Computed values

| Crystal | Space group | Case | Method | Remark | Result | experimental value |
|---|---|---|---|---|---|---|
| Ta$_2$NbSi$_3$C$_6$ | P3m1, No. 156 | - | r2SCAN | - | minimum optical phonon frequency ω$_{min}$ at the Γ point (imaginary modes negative) 46.25 cm⁻¹ | - |
| Al$_3$P$_2$As | P6$_3$mc, No. 186 | same cell size and shape as Ga$_3$P$_2$As | PBEsol | - | calculated lowest direct band-gap energy E$_{dir}$ 2.008 eV | - |
| CsLi$_2$SeCl | I4mm, No. 107 | - | PBEsol | doubtful | direction-averaged hole mass m$_h$ (harmonic mean) 1.558 mₑ | - |
| chalcopyrite copper gallium diselenide | I$\bar{4}$2d, No. 122 | biaxially strained by -0.5% in the (100) plane | HSE06 | - | lattice parameter c 11.05 Å; calculated density 5.477 g/cc; average nearest-neighbor distance 2.427 Å; shortest Ga–neighbor distance in the first coordination shell 2.425 Å; maximum first-shell bond length around gallium 2.426 Å; out-of-plane strain ε$_⊥$ for the (100) orientation 0.562 % | unstrained CuGaSe2 (chalcopyrite, I-42d): a = 5.607, c = 10.99 Å, density 5.56 g/cm³ |
| RuRh$_2$ | Immm, No. 71 | - | r2SCAN | - | EPC constant λ 0.420; electronic mean free path at T = 300 K 7.957 nm | - |
| BeZn$_2$S$_2$Se | I$\bar{4}$m2, No. 119 | - | SOGGA | - | E$_f$ -0.76 eV/atom | - |
| ScHfRu$_2$ | Immm, No. 71 | - | optB86b-vdW | - | N(E) within ~0.4 eV of E$_F$ 0.548 states/eV per atom | - |
| MgZn$_5$O$_6$ | P$\bar{3}$m1, No. 164 | +1% uniaxial strain parallel to [0001] | MACE-MPA-0 (machine-learned potential) | - | E$_{strained}$ − E$_{unstrained}$ 0.746 meV per atom; uniaxial normal stress (compression negative) 2.371 GPa | - |